## Ruddlesden-Popper-type Ca4Zr3O10, (001) film at +2% biaxial strain, space group Pc
DFT (LDA) results
remark: not checked against measurements; the Ruddlesden-Popper cell can't hold tilts that may lower it
elastic strain energy relative to the stress-free state: 210.6 meV per formula unit
average in-plane stress (tensile positive): 4.8 GPa

## InP [F-43m], In-site Be at the In core of the 90° Lomer dislocation, Burgers vector 1/2⟨110⟩, line along ⟨110⟩, glide plane (001), core structure: 5/7 ring, one defect per 16.7 Å of line
DFT-r2SCAN results
remark: this method missed its lab check in Si; includes the potential of a charged line, which depends on the cell; the crystal between the cell's cores is strongly sheared
defect–dislocation binding energy at midgap EF, q = +1 at the core and q = -1 in the bulk, positive for attraction: 0.61 eV
binding energy to the dislocation in charge state -1 (positive = attractive): 0.11 eV

## clean Mo(110) surface, band of the antisymmetric W-C stretch of C bonded to O and W (one mode per cell) at the reacting site after the step W(CO)6 → W(CO)5* + CO*, 1.1 nm² cell
rev-vdW-DF2 results
remark: such values missed their lab check in r2SCAN+rVV10; the product may have lower forms
harmonic frequency: 402 1/cm

## GeS2 in the amorphous state, reaction Ge-S + HCl → Ge-Cl + H-S of one molecule with one Ge-S bond, at one 2.35 Å bond picked for a low transition state, with the attacked Ge bonded to 2 S, and the leaving S to 2 Ge at an angle of 83° to the bond
r2SCAN+rVV10 results
remark: not checked against measurements; a learned potential made the glass
ΔE(free molecule + empty glass → pre-reaction complex): -0.16 eV